Relaxed structures from a DFT study of interstitial F near the interface of amorphous Al2O3 on amorphous InGaZn4O7

They can include metastable forms and reference structures, such as a clean host or a free molecule. Learned potentials proposed many of the starting structures, and made any amorphous part.

A periodic cell (Al104FGa22In22O310Zn88, net moment 1 μB), relaxed in HSE06:
547
Lattice="11 11 0 -11 11 0 0 0 25.5228" pbc="T T T"
Zn 3.566 4.392 0.039
Al -7.377 12.35 0.029
Al 3.618 12.354 0.025
Zn 3.566 15.396 0.035
Zn 0.558 1.347 0.179
O -2.438 7.763 0.168
Zn 0.556 12.349 0.186
O -5.483 14.89 0.168
O 5.514 14.885 0.163
O -2.439 18.763 0.167
Al -0.308 4.588 0.328
Al -0.316 15.593 0.331
Zn 2.236 6.988 0.377
Zn -0.483 7.91 0.424
Zn -5.91 8.638 0.365
Zn 5.09 8.64 0.365
Zn 2.233 17.983 0.368
Zn -0.485 18.909 0.427
Ga -4.355 11.499 0.497
Ga 6.645 11.5 0.495
O -3.999 9.73 0.568
O 7.002 9.731 0.562
In -3.424 5.827 0.664
In -3.427 16.828 0.665
O -7.797 8.848 0.768
O 3.203 8.853 0.772
O 2.997 5.614 1.421
O -4.986 7.202 1.413
O 6.01 7.206 1.414
Zn -2.377 13.29 1.418
Zn 8.619 13.298 1.411
O 2.997 16.616 1.419
O -7.043 12.862 1.686
O 3.957 12.861 1.686
O -0.565 1.555 1.818
O -0.562 12.552 1.828
O -3.23 3.982 2.057
O -0.129 4.477 2.111
O 0.875 7.601 2.088
In -3.251 8.452 2.103
In 7.748 8.453 2.101
O -4.128 12.358 2.102
O 6.871 12.364 2.099
O -3.225 14.974 2.057
O -0.133 15.48 2.114
O 0.874 18.599 2.088
In -5.278 14.192 2.26
In 5.718 14.196 2.259
Zn 4.465 6.521 2.373
Zn 4.466 17.519 2.372
O -2.337 6.588 2.547
O -2.35 17.583 2.544
Zn 1.365 5.697 2.568
Zn -8.63 8.903 2.611
Zn 2.368 8.906 2.614
Zn 1.367 16.697 2.569
Zn -0.272 10.894 2.804
Zn 10.722 10.894 2.786
O -1.462 9.359 2.941
O -1.46 20.355 2.934
O -9.32 10.685 3.023
O 1.685 10.687 3.031
Ga -7.946 11.958 3.04
Ga 3.059 11.959 3.043
Zn 0.336 2.791 3.15
Zn 0.34 13.793 3.152
O -6.127 15.87 3.297
O 4.873 15.872 3.305
Zn -0.51 7.691 3.527
Zn -0.508 18.692 3.531
In -2.06 4.822 3.632
O -7.204 7.908 3.612
O 3.797 7.913 3.613
O -4.043 9.572 3.63
O 6.96 9.587 3.622
In -2.056 15.818 3.63
O 2.181 2.448 3.784
O -6.596 11.009 3.826
O 4.408 11.013 3.834
Zn -4.691 11.635 3.848
Zn 6.314 11.644 3.849
O 2.184 13.447 3.79
O 1.963 5.459 4.439
Zn -5.711 8.929 4.434
Zn 5.289 8.944 4.424
O -5.455 13.535 4.355
O 5.547 13.539 4.359
O 1.96 16.452 4.441
In 3.442 3.853 4.629
Ga -2.361 9.997 4.588
Ga 8.64 10.002 4.583
In 3.443 14.852 4.637
O -0.79 3.392 4.68
O -0.786 14.389 4.682
Zn -5.244 5.711 4.835
O -0.726 11.145 4.788
O 10.268 11.155 4.772
Zn -5.236 16.705 4.821
O 0.922 8.37 4.851
O 0.923 19.366 4.854
O -1.036 6.296 5.016
O -1.034 17.293 5.007
Zn 2.609 7.311 5.069
Zn 2.608 18.301 5.066
Zn -10.006 10.308 5.206
Zn 1.006 10.308 5.232
O -3.418 5.011 5.276
O -3.415 16.004 5.274
O -3.332 11.41 5.35
O 7.672 11.417 5.353
O 6.354 7.362 5.529
O -4.654 7.361 5.56
In 0.39 4.824 5.729
Zn -6.742 11.471 5.71
Zn 4.266 11.473 5.719
In 0.39 15.818 5.734
O -2.077 8.614 5.771
O -2.074 19.614 5.759
Ga -2.879 6.851 5.901
Zn -1.581 12.524 5.939
Zn 9.417 12.538 5.931
Ga -2.875 17.849 5.89
O -6.352 15.631 6.073
O 4.645 15.63 6.085
O -5.928 9.733 6.186
O 5.09 9.738 6.189
O -8.595 11.221 6.179
O 2.419 11.22 6.207
In -4.552 14.207 6.18
In 6.449 14.212 6.183
In -0.259 7.926 6.582
In -0.262 18.917 6.586
O 1.808 3.577 6.662
O 1.812 14.575 6.674
O 3.249 7.725 6.838
O 3.246 18.707 6.837
Zn -4.383 10.8 6.903
Zn 6.633 10.802 6.91
Zn 1.522 1.652 7.021
O -5.636 12.45 7.011
O 5.374 12.453 7.02
Zn 1.522 12.653 7.033
O -2.812 13.442 7.141
O 8.19 13.454 7.147
Zn -5.677 8.133 7.237
Zn 5.328 8.119 7.199
O 0.562 6.157 7.41
Zn -8.229 9.574 7.405
O 0.557 17.145 7.413
O 0.733 20.47 7.449
O 0.751 9.466 7.454
Zn 2.791 9.585 7.454
O -0.298 1.472 7.586
O -0.294 12.45 7.6
O -2.263 6.896 7.722
O -2.251 17.892 7.707
Zn 4.695 5.113 7.956
Zn 4.692 16.114 7.973
Zn 2.328 6.783 8.223
O -4.745 15.026 8.191
O 6.265 15.043 8.188
Zn 2.326 17.761 8.221
O -4.252 9.64 8.438
O 6.776 9.649 8.446
Zn -1.288 2.861 8.55
Ga 1.977 3.813 8.519
O -5.388 6.752 8.537
O 5.622 6.751 8.497
Ga 1.979 14.819 8.532
Zn 0.063 10.809 8.647
Zn -6.767 12.158 8.574
Zn 4.246 12.178 8.584
Zn -1.289 13.84 8.55
Zn 0.045 21.828 8.626
Zn -3.68 5.62 8.833
Zn -3.998 13.353 8.803
Zn 7.004 13.372 8.81
Zn -3.684 16.606 8.841
Zn -0.742 5.72 8.95
O -7.171 10.271 8.882
O 3.853 10.292 8.937
O -8.449 13.097 8.883
O 2.556 13.1 8.896
Zn -0.754 16.698 8.96
O 3.117 5.112 9.083
In -2.695 8.505 9.116
In 8.332 8.493 9.108
O 3.124 16.106 9.112
O -2.213 15.436 9.35
O 0.407 4.013 9.416
O -2.199 4.469 9.359
O 0.4 14.999 9.417
O -1.474 10.08 9.675
O 9.505 10.11 9.668
O 2.339 18.705 9.842
O 2.388 7.725 9.851
O -5.3 12.365 9.914
O 5.693 12.414 9.932
Zn -5.303 10.228 10.104
Zn 5.71 10.232 10.091
O -2.423 13.002 10.073
O 8.583 13.047 10.084
O -9.841 10.952 10.243
O -0.508 7.098 10.284
O 1.193 10.921 10.259
O -0.552 18.098 10.278
O -3.443 7.082 10.412
Zn -5.456 7.252 10.406
Zn 5.534 7.287 10.353
O -3.449 18.08 10.387
In -8.164 9.577 10.635
In 2.885 9.587 10.717
Ga -2.413 11.324 10.799
Ga 8.571 11.361 10.782
In -8.853 12.666 10.986
In 2.154 12.661 10.98
Ga -2.567 3.682 11.123
Ga 1.132 7.236 11.062
Ga -2.572 14.625 11.122
Ga 1.089 18.232 11.07
Zn 3.511 5.072 11.158
O -6.244 8.817 11.221
Zn 3.473 16.088 11.247
O 4.797 8.831 11.264
Zn 0.4 4.396 11.38
Zn -0.193 9.895 11.383
O -3.79 10.324 11.352
O 7.172 10.422 11.365
Ga -5.604 13.414 11.389
Ga 5.408 13.466 11.403
O -7.296 14.151 11.434
O -4.387 14.819 11.376
O 6.617 14.884 11.374
Zn 0.404 15.373 11.387
Zn -0.227 20.92 11.354
O 3.702 14.164 11.482
Zn -1.995 6.949 11.722
O -7.475 11.265 11.708
Zn -2.031 17.931 11.729
O 4.971 6.114 11.821
O 3.487 11.299 11.839
O -1.409 15.89 11.844
O -1.396 4.939 11.87
O -6.048 6.13 11.956
O 1.707 16.743 12.047
O 1.2 19.796 12.023
O 0.687 2.636 12.122
O 1.744 5.744 12.059
O 1.232 8.769 12.065
O 0.72 13.62 12.135
O -1.189 11.342 12.15
O 9.777 11.367 12.158
O -1.608 19.636 12.641
O -1.555 8.608 12.692
Zn -4.526 5.289 12.8
Zn -4.566 16.221 12.791
O -2.522 2.633 12.911
O -2.504 13.542 12.892
Zn -6.277 7.85 12.974
Zn 4.838 7.765 12.997
Zn -3.224 9.564 13.033
Zn 7.777 9.657 13.021
Ga -0.823 1.909 13.073
O -5.383 12.516 13.094
O 5.625 12.64 13.146
Ga -0.784 12.884 13.084
Al -6.921 11.489 13.334
Al 4.114 11.544 13.439
O -3.003 6.241 13.637
O -2.984 17.192 13.636
Zn 0.069 8.554 13.727
Zn 0.017 19.595 13.673
Zn -1.332 5.311 13.826
Zn -1.315 16.25 13.786
O 3.077 7.533 13.905
O 3.001 18.536 13.883
Al 2.079 6.072 13.964
O -7.944 12.654 14.021
Al 1.992 17.073 14.044
Zn 1.504 2.764 14.126
O -4.654 8.368 14.084
O 6.461 8.435 14.097
Ga -3.849 13.194 14.104
Ga 7.118 13.412 14.132
Zn -6.69 14.155 14.115
Zn 4.306 14.259 14.11
Zn 1.543 13.716 14.169
O 2.733 15.441 14.238
O 0.221 17.692 14.196
O 2.768 4.458 14.295
O 0.344 6.656 14.324
O -6.793 9.999 14.332
O 3.172 12.677 14.289
O -0.392 3.814 14.416
F 5.416 6.055 14.432
O 4.262 10.008 14.374
O 0.207 12.224 14.416
O -4.751 14.813 14.353
O -0.382 14.766 14.418
O 6.187 15.064 14.357
O 0.127 1.305 14.462
O -3.778 10.687 14.609
O 7.249 10.743 14.624
O 1.234 20.657 14.818
Al -8.156 8.924 14.944
O 1.287 9.626 14.862
Al -3.328 18.384 14.922
Al -3.467 7.329 14.981
Al 2.907 8.925 14.961
Al -5.221 9.795 15.245
Al 5.846 9.822 15.255
Al -10.619 11.032 15.555
Al 0.392 10.994 15.569
O -3.122 12.844 15.799
O 7.808 12.95 15.804
Al -4.815 15.957 15.781
O -1.827 18.889 15.777
O -2.042 7.847 15.886
O -1.256 10.396 15.972
O 9.728 10.48 15.994
Al -2.845 11.14 16.023
Al 8.154 11.25 16.015
O 4.311 16.702 16.019
O 1.76 17.006 15.976
Al 0.134 17.776 16.02
Al -0.255 3.769 16.133
O 2.01 6.023 16.122
Al 0.357 6.662 16.133
O -6.715 14.043 16.094
Al -0.207 14.861 16.137
Al 5.88 15.793 16.07
Al 2.941 4.313 16.192
O -4.265 6.402 16.212
O 4.594 14.27 16.182
Al 2.938 15.463 16.155
O 1.455 3.248 16.313
O 4.489 5.482 16.314
O 1.507 14.27 16.282
O -3.968 17.48 16.301
O -0.814 5.443 16.645
O -7.825 8.423 16.588
O 3.197 8.397 16.62
O -5.683 11.166 16.561
O 5.349 11.213 16.57
O -0.922 16.483 16.602
O -4.686 8.904 16.685
O 6.354 8.945 16.72
O -3.556 15.197 16.867
O -3.58 4.214 16.996
Al -1.265 8.935 16.977
Al -1.225 20.018 16.975
O 0.351 8.185 17.066
O -10.06 11.536 17.061
O 0.93 11.538 17.069
Al -6.199 12.766 17.136
Al 4.839 12.817 17.137
O 0.354 19.226 17.081
O -1.107 13.923 17.247
O -1.167 2.901 17.282
Al 3.513 17.496 17.43
Al 3.412 6.518 17.464
Al 1.61 13.014 17.544
Al -3.002 13.597 17.475
Al -2.502 16.461 17.519
Al 1.62 1.99 17.586
Al -2.393 5.384 17.575
Al 7.954 13.585 17.556
O -3.269 10.938 17.745
O 7.746 11.046 17.749
Al -4.588 7.452 17.772
Al 1.921 8.696 17.843
Al 1.936 19.664 17.838
Al 6.417 7.536 17.855
O 3.049 15.747 17.943
O 3.12 4.716 17.976
Al -4.934 10.229 17.971
Al 6.085 10.299 17.989
O -7.726 12.521 18.024
O 3.283 12.556 17.957
O -4.839 13.401 18.15
O 6.171 13.382 18.224
O -5.972 6.549 18.444
O 4.968 6.671 18.462
O -3.211 6.614 18.554
O -3.263 17.632 18.64
O 2.431 18.214 18.64
O 2.346 7.223 18.657
O -1.477 9.437 18.674
O -1.518 20.442 18.677
O -8.78 10.032 18.866
O 2.225 10.056 18.866
O 1.093 13.95 18.946
O 1.098 2.958 18.963
O -2.213 12.896 19.033
Al -0.805 3.091 19.135
O -1.818 4.601 19.133
O -5.032 8.811 19.073
O 6.009 8.884 19.109
O 8.783 12.924 19.12
Al -0.816 14.1 19.088
O -1.887 15.583 19.066
Al -2.063 11.138 19.221
O -5.892 11.142 19.325
O 5.089 11.177 19.336
Al 8.94 11.16 19.254
Al -7.659 11.316 19.293
Al 3.328 11.374 19.272
Al 2.501 15.192 19.495
Al 2.533 4.188 19.567
Al -5.254 14.109 19.694
Al 5.74 14.117 19.745
O -4.572 15.709 20.041
O -4.545 4.708 20.072
O 1.132 5.312 20.081
Al -5.812 5.94 20.088
Al 5.182 5.957 20.072
Al -0.996 8.529 20.086
O -7.038 14.105 20.134
O 3.943 14.119 20.116
O 1.133 16.307 20.076
Al -0.994 19.502 20.065
Al -2.832 5.652 20.162
O 0.726 8.436 20.194
Al -2.827 16.632 20.159
O 0.73 19.417 20.168
O -0.326 11.27 20.271
O 10.678 11.267 20.27
Al 2.027 17.968 20.341
Al 1.998 6.985 20.364
Al -9.824 10.147 20.442
Al 1.176 10.17 20.445
O -1.684 7.025 20.474
O -1.635 17.981 20.474
O 3.568 5.575 20.637
Al -5.95 8.642 20.574
Al 5.042 8.657 20.577
O -3.223 10.812 20.56
O 7.758 10.826 20.568
O 3.57 16.586 20.645
O -8.55 11.41 20.814
O 2.444 11.441 20.808
Al -4.872 11.344 20.855
Al 6.108 11.361 20.876
O -0.496 14.053 20.933
O -0.478 3.04 20.967
O -7.676 8.337 20.987
O 3.317 8.334 20.986
O -5.054 13.074 21.121
O -5.137 7.161 21.197
O 5.851 7.171 21.192
O 5.902 13.084 21.167
Al 0.55 4.384 21.431
Al 0.56 15.371 21.421
O -1.488 20.188 21.64
Al -0.248 1.435 21.68
O -1.474 9.204 21.666
O -5.688 9.991 21.654
O 5.289 10.004 21.661
Al -0.262 12.453 21.662
Al -6.675 13.62 21.851
Al 4.25 13.64 21.858
O 2.166 3.79 22.029
O -2.629 5.564 22.029
O 2.179 14.773 22.04
O -2.642 16.556 22.024
O 1.838 17.647 22.143
O 1.837 6.647 22.151
Al -1.97 7.308 22.201
Al -2.583 10.505 22.233
Al 8.412 10.494 22.229
Al -1.968 18.303 22.188
O -10.062 10.091 22.376
O 0.946 10.098 22.38
Al 3.281 5.333 22.509
O -1.762 12.146 22.53
O 9.243 12.131 22.535
Al 3.279 16.341 22.509
Al -8.644 11.327 22.596
Al 2.341 11.338 22.599
Al -8.014 8.068 22.751
Al 2.989 8.069 22.757
O -7.017 12.147 22.765
O 3.953 12.16 22.787
O -6.281 15.077 22.823
O 4.708 15.087 22.826
O 1.08 1.63 22.933
O 1.057 12.642 22.927
O -0.226 4.839 22.968
O -3.365 7.94 23.017
O 7.635 7.934 23.008
O -4.157 11.334 22.987
O 6.84 11.329 22.991
O -0.222 15.824 22.959
Al -5.021 7.218 23.087
Al 5.978 7.217 23.082
O -6.783 6.826 23.167
O 4.217 6.818 23.161
Al -2.052 4.598 23.345
O -0.559 7.505 23.279
Al -2.051 15.597 23.341
O -0.563 18.5 23.274
Al -0.385 9.321 23.377
Al -5.925 10.568 23.377
Al 5.065 10.569 23.386
O -3.447 14.388 23.404
O 7.555 14.387 23.4
Al -0.384 20.312 23.378
O 3.26 9.848 23.483
O -7.739 9.851 23.48
Al -3.1 12.67 23.55
Al 7.9 12.667 23.545
Al 0.822 6.364 23.66
Al 0.82 17.363 23.652
Al 1.654 3.274 23.761
Al 1.637 14.28 23.768
O 8.964 9.947 23.892
O -2.037 9.961 23.902
Al -4.957 15.224 24.01
Al 6.04 15.221 24.004
O 2.28 5.09 24.085
O -5.246 8.873 24.083
O 5.753 8.868 24.08
O 2.272 16.097 24.084
O -4.458 5.879 24.215
O 1.945 7.871 24.223
O -4.462 16.883 24.217
O 1.941 18.875 24.217
Al 7.699 8.89 24.547
Al -3.299 8.896 24.553
O -7.978 13.738 24.75
O 3.003 13.745 24.762
Al -8.88 9.574 24.998
Al 2.12 9.576 24.998
O 0.398 3.172 25.085
O -1.924 4.745 25.125
O 0.3 9.539 25.086
O -5.949 11.414 25.075
O 5.048 11.414 25.078
O 0.384 14.172 25.093
O -1.927 15.753 25.12
O 0.299 20.539 25.087
O -2.986 12.478 25.27
O 8.014 12.477 25.266
O 0.346 6.157 25.422
O 0.343 17.159 25.418
O -8.825 11.327 25.477
O 2.172 11.33 25.473
